Computed values

With PBEsol + a wind-force scattering model, we obtain for the hop of a host Y atom into an adjacent Y vacancy in yttrium monosilicide (No. 63) (jump vector (0, 0.28, -0.5) in fractional coordinates, jump length 3.54 Å) (remark: the same calculation in r2SCAN missed its lab check; its sign is often wrong in transition metals) an electron-wind coefficient K, the wind's effective charge times the resistivity (negative if pushed along the electron flow) (current along the jump) of -108 μΩ cm.
With LAK on r2SCAN geometries, we obtain for an O atom (neighbours Zn at 1.79 Å (which has 3 O), Ga at 1.87 Å (4 O), In at 2.39 Å (6 O); 3.52 Å from the defect) at an O vacancy (charge +1; the missing O was bonded to 1 In, 1 Ga and 2 Zn; nearest metals Zn at 2.1 Å, Ga at 2.2 Å, In at 2.4 Å, Zn at 2.9 Å and Zn at 2.9 Å) in amorphous InGaZnO4 of low density (4.75 g/cm³) (remark: a learned potential made the glass; this form is never the stable one in HSE06) a net s spin on the atom (in its PAW sphere) of 0.003 electrons and a net p spin on the atom (in its PAW sphere) of 0.046 electrons.
With r2SCAN+rVV10//rev-vdW-DF2, we obtain for the reaction Mo(CH3NCH2)* → Mo* + CH3NCH2* on Si-terminated hexagonal MoSi2(10-11) (remark: the same calculation in rev-vdW-DF2 missed its lab check; the surface itself rearranges) an activation barrier from the adsorbed reactant of 1.27 eV.
With B2GP-PLYP-D3(BJ)//ωB97X-D3(BJ), we obtain for the ionizing collision of an electron with a free GeClI2 molecule producing GeI2 + Cl⁺ + 2e (remark: not checked against measurements) a thermochemical threshold energy at 0 K of 15.07 eV.
Calculations on the reaction SiCl2* → SiCl* + Cl* (decomposition of an adsorbed fragment; the group's Cl moves to a surface Si atom that is two bonds from its site) bridging the two atoms of one dimer (Si and Si) on otherwise unpassivated Si(001)-(2×1) (slab model with a 2.36 nm² lateral cell) with rev-vdW-DF2//r2SCAN+rVV10 (remark: r2SCAN+rVV10 missed its lab check on barriers; a state with two lone dangling bonds may have a lower, spin-polarized form) yield an activation barrier of 0.53 eV and a reverse barrier of 0.55 eV.
Calculations on the reaction MoCl5 → MoCl4* + Cl* at a full inhibitor layer of aniline (bound by aniline → C6H6N* + H*; 1.7 per nm²), less one molecule per cell, on bare a-HfO2 (supercell area 1.19 nm², p_gas = 10 Pa) with transition-state theory on optB88-vdW//r2SCAN+rVV10 (remark: not checked against measurements; its electronic state is in doubt; one patch of a glass that a learned potential made; the product can fall back, so it assumes a further step that takes 1 s; the reference layer relaxed to a lower form; with estimated vibrations) yield a log10 of the net rate per site in s⁻¹, ignoring competing reactions (250 °C) of -0.4, a log10 of the net rate per site in s⁻¹, ignoring competing reactions (400 °C) of -0.3 and a log10 of the net rate per site in s⁻¹, ignoring competing reactions (550 °C) of -0.2.
With r2SCAN+rVV10, we obtain for tetragonal (P42/nmc) HfO2 with Ba on 3.12% of the cation sites and compensating vacancies on 1.56% of the O sites (clamped to the polar phase's (111) plane at +3% biaxial strain, in its own lowest orientation, one quasi-random Hf31BaO63 cell) (remark: the tetragonal cell is distorted, and is tetragonal only on average) an effective coordination number of Ba of 8.1, a mean bond length of Ba of 2.651 Å, an effective coordination number of Hf of 6.4, a mean bond length of Hf of 2.128 Å, an effective coordination number of O of 3.2 and a mean bond length of O of 2.131 Å.
With optB88-vdW//r2SCAN+rVV10, we obtain for the reaction [C6H6N]* + Ru(tmm)(CO)3 → [C6H6N]Ru(tmm)(CO)2* + CO (Ru(tmm)(CO)3 = tricarbonyl(trimethylenemethane)ruthenium) at a full inhibitor layer of aniline (bound by aniline + OH* → C6H6N* + H2O; 3.9 per nm²), less one molecule per cell, on amorphous Ta2O5 film surface with an areal OH density of 4.7/nm² (1.27 nm² of surface per supercell) (remark: not checked against measurements; from a constrained structure, not a true saddle; one patch of a glass that a learned potential made; the slab has a lower form) a transition-state energy (relative to the separated reactants) of 1.57 eV and an activation barrier (from the adsorbed state) of 2.35 eV.
With optB86b-vdW on r2SCAN geometries, we obtain for Ru diffusion by exchange with a vacancy in zirconium diboride (No. 191) (Zr-substitutional, in a pair with V_Zr, rich limits at Δμi = 0 or zero vacancy formation energy, whichever is reached first, without other compounds) (remark: the same calculation in r2SCAN missed its lab check; may not be converged with the cell's size; an upper bound; diffusion in real samples may be far faster) an activation energy of diffusion with equilibrium vacancies (Zr-rich) of 9.84 eV and an activation energy of diffusion with equilibrium vacancies (B-rich) of 6.68 eV.
Calculations on the reaction Ru(CH3)Cp(CO)2(g) + 8 CH3CH(CH3)OH(g) → Ru(s) + 8 CH3C(CH2)OH(g) + 2 CO(g) + 6 CH4(g) with ωB97M-V with measured sublimation enthalpies (remark: this method missed its lab check) yield a reaction enthalpy at 298 K of 3.34 eV.
With r2SCAN+rVV10, we obtain for a neutral N atom on Si's site in hydrogen-terminated 4H-SiC(0001) surface (simulation box cross-sectional area: 0.98 nm2) (remark: the dopant has lost some of that site's bonds; charges from the smooth valence density) a Bader charge of the N atom (in the fifth atomic layer) of -0.71 e.
With DFT-LDA, we obtain for polar orthorhombic (Pca21) Hf0.5Zr0.5O2 with Ce on 6.25% of the cation sites (ε = -3% (biaxial), (001) film, Hf15Zr15Ce2O64 SQS supercell, uniform P reversal, spacer and polar layers trading places) (remark: the same calculation in r2SCAN+rVV10 missed its lab check; real films switch at far lower fields) an intrinsic coercive field from the path's steepest slope (forward) of 11.5 MV/cm and an intrinsic coercive field from the path's steepest slope (backward) of 11.3 MV/cm.
Calculations on gaseous IrH(CO) (name: carbonylhydridoiridium) with ωB97X-D3(BJ) yield a zero-point energy of 0.427 eV.
Calculations on the gas-phase dissociation TaF5(SMe2) → TaF4(SMe2) + F with PBE0-D3(BJ)//ωB97X-D3(BJ) (remark: not checked against measurements) yield a bond dissociation energy at 0 K of 6.08 eV.
Calculations on the gas-phase dissociation BuPO3H2⁻ → CH2CH2P(O)(OH)2 + C2H5⁻ (parent molecule: butylphosphonic acid) with ωB97M-V//ωB97X-D3(BJ) (remark: not checked against measurements; more diffuse functions might bind the anion more; the ion is at best metastable) yield a dissociation energy at 0 K of 3.59 eV.
Calculations on a free-standing (011) film of 8 cation layers cut from monoclinic (P21/c) Hf0.5Zr0.5O2 (Hf and Zr in alternate planes, with 4 H2O taken up on each face per 38 Å² cell) with PBEsol on r2SCAN+rVV10 geometries (remark: not checked against measurements) yield an energy relative to the bulk monoclinic (P21/c) phase and free H2O at 0 K of -174.4 meV per cation.
Calculations on tricarbonyl(trimethylenemethane)ruthenium adsorbed on a full inhibitor layer of acetylacetone (enol) (bound by Hacac → C5H7O2* + ½ H2; 2.4 per nm²) on bare (111) face of platinum (1.67 nm² of surface per supercell) with transition-state theory on rev-vdW-DF2//r2SCAN+rVV10 (remark: not checked against measurements; with estimated vibrations) yield a log10 of the rate constant of molecular desorption in s⁻¹ (150 °C) of 12.1.
Calculations on an a-HfO2 film on a-Al2O3 (at interface 1) with r²SCAN (remark: one small model of the interface; the same calculation in HSE06 missed its lab check) yield a valence band offset (VBM of amorphous HfO2 less that of amorphous Al2O3) of 0.10 eV and a conduction band offset (CBM of amorphous Al2O3 less that of amorphous HfO2) of -0.17 eV.
With r2SCAN+rVV10, we obtain for a Pca2_1 HfO2 (001) slab in vacuum (6 cation layers) (polar axis along c, 1×2 supercell (52 Å²) with 2 OH⁻ adsorbed on the positive surface and 2 H⁺ on the negative surface, 1 Ca substituting for Hf and 1 oxygen vacancy, dopants in the outermost cation layer of the negative polar surface) (remark: not checked against measurements; sensitive to the arrangement of H; the k-mesh can miss a band edge) an ionisation energy (polarization's positive face) of 6.76 eV, an ionisation energy (polarization's negative face) of 5.64 eV, an electron affinity (polarization's positive face) of 2.50 eV, an electron affinity (polarization's negative face) of 1.38 eV and a calculated band gap (counting any surface states) of 4.26 eV.
With HSE, we obtain for Ca on Zr's site in monoclinic ZrO2 (P21/c) (net spin 0 μB at charge 0 and 1 μB at charge -1) (remark: one charge is never the lowest (negative U); such values missed their lab check) a relaxation energy (charge -1, from the geometry of charge 0) of 3.76 eV.
Calculations on water attack facilitated by H2SO4(aq) on the SiN_x model cluster Si(NH2)2(OH)-NHSiH3 with rupture of the Si–N bond (extra explicit H2O: 3, etchant: 1 mol/L, preassociated, mechanism: associative) with PBE0-D3(BJ)/SMD//B3LYP-D4 (remark: this method missed its lab check; probably overstates the barrier, as another protonated group would leave first; ωB97M-V's Si-N barriers are far below those from measured etch rates) yield a Gibbs energy barrier at 25 °C (largest rise from the reactants or any minimum reached first) of 42.3 kJ/mol and a log10 of the Eyring rate per bond in s⁻¹ (25 °C, 1 mol/L of preassociated etchant) of 5.4.
With ωB97X-D3(BJ), we obtain for the product complex for the gas-phase protonolysis reaction Co(CH2CHCH2)(CO)3 + CH3OH → Co(CH3O)(CO)3 + CH3CHCH2 (in the singlet electronic state) an entropy at 298 K and 1 bar relative to the separated reactants of -154.8 J/(mol K) and a total Hirshfeld charge on the first reactant's atoms of 0.23 e.
Calculations on cleavage of bromine from surface-bound SiBrCl3, with SiCl3 and Br both staying adsorbed, on tetragonal WSi2(112) terminated by silicon with rev-vdW-DF2 (remark: not checked against measurements) yield a reaction energy (each species adsorbed separately) of -1.60 eV.
Calculations on Co(CO)3(NO)/H/Si0.5Ge0.5(100)-(2×1) with 1 ML H, i.e. one H per surface dimer atom (associative (non-dissociative) adsorption at 0.82 nm⁻²) with r2SCAN+rVV10 (remark: one random arrangement of the alloy) yield a net Bader charge on the adsorbate of -0.04 e and a vacuum level shift on adsorption of -0.12 eV.